Computed values

- Ir$_{9}$Ti$_{2}$Sc (P4/mmm, tetragonal): DFT-PBEsol DOS near E$_{F}$ (about ±0.4 eV) 0.831 states/eV per atom
- Ru$_{2}$FeSc$_{3}$Si$_{3}$ (Amm2, orthorhombic): r²SCAN+SOC (remark: doubtful: it includes the strain energy of another functional's geometry) ΔH$_{mix}$ relative to ScRuSi (P$\bar{6}$2m) and ScFeSi (P$\bar{6}$2m) -2.534 meV per atom
- ordered Hg$_{0.125}$Zn$_{0.875}$Se$_{0.125}$Te$_{0.875}$ (Pm, monoclinic), neutral antisite Se on the Te sublattice (Se$_{\mathrm{Te}}$) (site 7 of 7), 32-atom supercell, referenced to the pure elements: DFT-PBEsol formation energy -0.27 eV
- BiGaCsH (P3m1, trigonal): DFT-PBEsol formation energy from the elements -0.28 eV per atom
- ordered In$_{0.8}$Al$_{0.2}$Sb (F222, orthorhombic), substitutional Si on the In site (Si$_{\mathrm{In}}$) (site 2 of 2), 1 out of 12: BEEF-vdW (remark: doubtful) energy of substitution 1.25 eV
- Mo$_{3}$Ti$_{5}$C$_{2}$N$_{2}$ (C2, monoclinic), substitutional B on the C site (B$_{\mathrm{C}}$) (next to 3 Mo and 3 Ti), 1 out of 6: DFT (LDA) (remark: doubtful: it includes the strain energy of another functional's geometry) energy of substitution 0.57 eV
- Ni$_{2}$Cu$_{4}$Pd (P$\bar{1}$, triclinic): DFT-HSE06 DOS near E$_{F}$ (about ±0.4 eV) 0.408 states/eV per atom
- ZnNi$_{2}$V(110) (P4/mmm, tetragonal), 3.6 Å thin film: r²SCAN+rVV10 calculated band gap E$_{g}$ 0.00 eV
- MgYCu2 (Fm-3m), Ti substituting for Y, 1 in 8: DFT-r2SCAN DOS near E$_{F}$ (about ±0.4 eV) 0.618 states/eV per atom
- Mo$_{3}$W$_{2}$Nb (Cmmm, orthorhombic): HSE12s+SOC DOS near E$_{F}$ (about ±0.2 eV) 0.373 states/eV per atom
- Ge$_{2}$C(110) (I4$_{1}$/amd, tetragonal), 11.0 Å thin film: rMS-RPBEl workfunction 4.96 eV
- PtLaI (P$\bar{3}$m1, trigonal), 2D slab, 2-layer stack: r²SCAN+rVV10 valence band maximum below the vacuum level 5.30 eV
- ordered Ga$_{0.125}$Al$_{0.875}$Sb (Cm, monoclinic), neutral antisite Ga on the Sb sublattice (Ga$_{\mathrm{Sb}}$) (site 3 of 8), 32-atom supercell, referenced to the pure elements: SevenNet-l3i5 (machine-learned potential) formation energy 0.92 eV
- Rh$_{2}$ThB$_{2}$C(100) (I4/mmm, tetragonal), 7.7 Å thin film: MACE-MPA-0 (machine-learned potential) E$_{surf}$ 1.92 J m⁻²
- δ-SnAu (P6$_{3}$/mmc, hexagonal), substitutional Ga on the Au site (Ga$_{\mathrm{Au}}$), 25% Ga substitution: DFT-HSE06 DOS near E$_{F}$ (about ±0.4 eV) 0.336 states/eV per atom
- Bi2S2Te (R-3m), sheet, 1 layer: HISS+SOC calculated band gap E$_{g}$ 0.69 eV
- V13Cr3 (Amm2), neutral V vacancy (site 5 of 7), 32-atom cell, Cr-rich: DFT-HSE06 (remark: doubtful: it includes the strain energy of another functional's geometry) formation energy 3.28 eV
- W$_{2}$B$_{2}$C (Imm2, orthorhombic): revTPSS calculated band gap E$_{g}$ 0.00 eV
- palladium silicide (Pd$_{2}$Si) (Fm$\bar{3}$m, cubic), (110) surface plane, 12.0 Å thin film: r²SCAN+SOC E$_{surf}$ 1.20 J m⁻²
- ordered Sn$_{0.5}$Si$_{1.5}$GeC (C2, monoclinic), neutral Ge vacancy (V$_{\mathrm{Ge}}$), 32-atom supercell, referenced to the pure elements: DFT-HSE06 (remark: doubtful: it includes the strain energy of another functional's geometry) formation energy 2.49 eV
- wurtz-stannite CdAg$_{2}$SiS$_{4}$, substitutional Bi on the S site (Bi$_{\mathrm{S}}$) (site 1 of 3), 1 out of 16: vdW-DF2 (remark: doubtful: the moment doesn't fit the electron count, so bands are partly filled on this k-mesh) net magnetic moment of the simulation cell (spin only) 0.863 μ_B, largest atomic spin magnetic moment 0.414 μ_B
- PtTeSe$_{4}$ (P$\bar{1}$, triclinic), 2D slab, 3-layer stack: HSE06+D3(BJ) valence band maximum below the vacuum level 5.42 eV
- ordered Sc$_{3}$AsTe$_{1.5}$Se$_{0.5}$ (P$\bar{1}$, triclinic), substitutional P on the Te site (P$_{\mathrm{Te}}$) (site 1 of 2), 1 out of 9: r²SCAN+SOC (remark: doubtful: it includes the strain energy of another functional's geometry) energy of substitution -0.78 eV
- Zr3In2Al (P4/mmm), (110) surface, 6.5 Å film: BEEF-vdW workfunction 3.98 eV